DFT results

DFT-r2SCAN predicts that tetragonal PtTeO4 (I-4) has a density of 7.172 g/cm³, a mean distance to the nearest neighbour of 1.891 Å, a lattice constant a of 6.434 Å, a lattice constant c of 4.326 Å and a mean distance from the Te site to its 4 nearest neighbours of 1.871 Å. DFT-r2SCAN predicts that trigonal In6N2PAs3 (P3m1) has a density of 5.756 g/cm³, a mean distance to the nearest neighbour of 2.402 Å, a lattice constant a of 4.029 Å, a lattice constant c of 19.96 Å and a mean distance from the In site to its first shell of neighbours of 2.487 Å. DFT-r2SCAN gives rhombohedral Ba2AgN (R3m) a density of 5.677 g/cm³, a mean distance to the nearest neighbour of 2.948 Å, a lattice constant a of 4.037 Å, a lattice constant c of 24.65 Å and a mean distance from the N site to its 6 nearest neighbours of 2.767 Å. DFT-r2SCAN gives monoclinic Ga2SbTe3Se (Cm) a density of 5.500 g/cm³, a mean distance to the nearest neighbour of 2.605 Å, a lattice constant a of 11.15 Å, a lattice constant b of 6.696 Å, a lattice constant c of 7.905 Å and a β of the conventional cell of 132.3 °. DFT-r2SCAN gives monoclinic scandium sesquioxide (Sc2O3) (C2/m) a density of 3.809 g/cm³, a mean distance to the nearest neighbour of 2.032 Å, a lattice constant b of 3.152 Å, a lattice constant c of 6.754 Å, a β of the conventional cell of 107.2 ° and a mean distance from the Sc site to its first shell of neighbours of 2.103 Å. Experimentally, Sc2O3 (cubic, Ia-3) has a density of 3.864 g/cm³ (298 K). DFT-r2SCAN predicts that TaV3N4 (Cmm2) has a density of 8.866 g/cm³, a mean distance to the nearest neighbour of 2.080 Å, a lattice constant a of 5.405 Å, a lattice constant b of 5.592 Å, a lattice constant c of 4.831 Å and a mean distance from the V site to its 6 nearest neighbours of 2.098 Å. DFT-HSE06 gives orthorhombic SrSiN2 (Cmce) a density of 4.360 g/cm³, a mean distance to the nearest neighbour of 1.934 Å, a lattice constant a of 5.488 Å, a lattice constant b of 11.07 Å, a lattice constant c of 7.209 Å and a mean distance from the Sr site to its 6 nearest neighbours of 2.755 Å. DFT-r2SCAN gives tetragonal CaLi2InS4 (I-42m) a density of 2.919 g/cm³, a mean distance to the nearest neighbour of 2.497 Å, a lattice constant a of 6.611 Å, a lattice constant c of 7.731 Å and a mean distance from the Li site to its 4 nearest neighbours of 2.443 Å.